crystal; symmetry; case; method; remark; top zone-centre optical mode [cm-1]
AlAsIn2P2; P3m1; -; DFT (PBE); without LO-TO splitting; 366
CuNi2Ti; R3m; -; PET-OMat-S (machine-learned potential); without LO-TO splitting; 285
CdLiO4P; I-4; (110)-plane biaxial strain: -1.6%; DFT (PBE); without LO-TO splitting; 973
ordered Sn0.5Ge0.5S; P4/mmm; -; MACE-MPA-0 (machine-learned potential); without LO-TO splitting; 143